Computed values

Crystal; Symmetry; Theory; Result
tetragonal Pd9GaSn2; P4/mmm; GGA-PBEsol; "stiffness matrix element C33 223.8 GPa; stiffness matrix element C44 79.26 GPa; VRH Poisson's ratio 0.360"
tetragonal Cs2CuBrCl6; I4/mmm; GGA-PBEsol; "stiffness matrix element C33 33.24 GPa; stiffness matrix element C44 4.52 GPa; VRH Poisson's ratio 0.304; longitudinal acoustic velocity (polycrystalline average) 2.649 km s⁻¹; S-wave velocity of the polycrystalline material 1.407 km s⁻¹; elastic Debye temperature θD 152.2 K"
tetragonal TiMoN; P4/nmm; GGA-PBEsol; "stiffness matrix element C33 474.7 GPa; stiffness matrix element C44 101.7 GPa; VRH Poisson's ratio 0.294; longitudinal acoustic velocity (polycrystalline average) 7.564 km s⁻¹; S-wave velocity of the polycrystalline material 4.089 km s⁻¹; elastic Debye temperature θD 600.0 K"
Ti5AlSb2; I4/mcm; GGA-PBEsol; "stiffness matrix element C33 219.7 GPa; stiffness matrix element C44 53.13 GPa; VRH Poisson's ratio 0.270; longitudinal acoustic velocity (polycrystalline average) 5.998 km s⁻¹; S-wave velocity of the polycrystalline material 3.367 km s⁻¹; elastic Debye temperature θD 430.9 K"
rhombohedral NbMo6; R-3; GGA-PBEsol; "stiffness matrix element C33 399.4 GPa; stiffness matrix element C44 137.8 GPa; VRH Poisson's ratio 0.305; longitudinal acoustic velocity (polycrystalline average) 6.460 km s⁻¹; S-wave velocity of the polycrystalline material 3.420 km s⁻¹; elastic Debye temperature θD 455.5 K"
LaTaSi3; P63/mmc; GGA-PBEsol; "stiffness matrix element C33 230.6 GPa; stiffness matrix element C44 85.81 GPa; VRH Poisson's ratio 0.228; longitudinal acoustic velocity (polycrystalline average) 5.856 km s⁻¹; S-wave velocity of the polycrystalline material 3.478 km s⁻¹; elastic Debye temperature θD 430.5 K"
tetragonal Ti2NbZn3; P4/mmm; GGA-PBEsol; "stiffness matrix element C33 176.0 GPa; stiffness matrix element C44 114.2 GPa; VRH Poisson's ratio 0.327"
YNi4Ga2Al; R-3m; r²SCAN; "stiffness matrix element C33 157.0 GPa; stiffness matrix element C44 56.93 GPa; VRH Poisson's ratio 0.303; longitudinal acoustic velocity (polycrystalline average) 5.369 km s⁻¹; S-wave velocity of the polycrystalline material 2.856 km s⁻¹; elastic Debye temperature θD 392.3 K"